crystal  symmetry  system  measured  method  remark  result
Cs4NiPdSbP3  Imm2, #44  -  -  r2SCAN  -  shear modulus 9 GPa; Young's modulus 22 GPa
TlCu2SbS4  C2221, #20  -  -  HSE06  -  formation energy -0.30 eV per atom
P2O3  P21/c  -  P2O3 (monoclinic, P21/m): density = 2.135 g/cm³; P4O6 (P21/m): cohesive energy = 4393.7 kJ/mol, or 4.5538 eV per atom (298 K)  r²SCAN+rVV10  -  density 2.56 g/cm³; cohesive energy 4.78 eV/atom
Ti5SnTe2  I4/mcm  (321) surface  -  r²SCAN+rVV10  -  work function 4.11 eV
Sr2DyTaO6  P21/c  -  -  r2SCAN  -  volume 14.1 Å³ per atom
Li3Rh2Ge  P-3m1, #164  -  -  r2SCAN  -  shear modulus 42 GPa; Young's modulus 108 GPa
GdAu3O6  Pmmn, #59  -  -  HSE06  the magnetic order is undecided  net magnetic moment 0.70 μB per atom
Rh3Se4  C2/m, #12  -  -  optB86b-vdW  -  formation energy -0.35 eV per atom
Cs4K3GaAs2  C2/m  -  -  r2SCAN  -  net magnetic moment 0.00 μB per atom
Yb2HfO4 (0 1 0) surface  Pbam, #55  -  -  r2SCAN  -  surface energy 1.16 J/m²
CrF2  P42/mnm, #136  temperature: 300  -  Boltzmann equation in the hybrid HSE06  without scattering by spins  mean lattice thermal conductivity at 300 K by the Boltzmann equation in HSE06 7.44 W/(m K); lattice thermal conductivity in its worst direction at 300 K by the Boltzmann equation in HSE06 2.39 W/(m K); ratio of the best direction's lattice thermal conductivity to the worst's at 300 K by the Boltzmann equation in HSE06 7.34
RbRe2O6  Fd-3m, #227  -  -  r2SCAN  -  density 6.92 g/cm³; energy above competing phases 94 meV/atom; cohesive energy 5.42 eV/atom; states at Fermi level 0.29 per eV per atom